{"formula": "reaction MoF6* + B* → MoF5* + BF* on Mo(110) precovered with 23.2 B per nm²", "case": "1.12 nm² cell", "xc": "r2SCAN+rVV10//rev-vdW-DF2", "remark": "the same calculation in rev-vdW-DF2 missed its lab check on clean surfaces' barriers; a ligand has nearly left the adsorbed molecule; only an estimate, as no saddle converged; the top lies below the separated reactants or products", "ETS − E(separately adsorbed products) [eV]": 1.96}
{"formula": "O2* → 2 O* on Cp-precovered Ru(0001) (1.3 Cp/nm²)", "case": "1.59 nm² cell", "xc": "optB88-vdW//rev-vdW-DF2", "remark": "the same calculation in rev-vdW-DF2 missed its lab check on clean surfaces' barriers", "ETS − E(separately adsorbed products) [eV]": 3.69}
{"formula": "reaction Si2H6* + Cl* → SiH3SiH2* + HCl* on Rh(111) precovered with 4.0 Cl per nm²", "case": "1.01 nm² cell", "xc": "rev-vdW-DF2", "remark": "this method missed its lab check on clean surfaces' barriers; an adsorbed state may be short-lived; a bond is so stretched that an adsorbate may be little more than its pieces; the path may rise further; only an estimate, as no saddle converged; further bonds break past the saddle; the top lies below the separated reactants or products", "ETS − E(separately adsorbed products) [eV]": 2.19}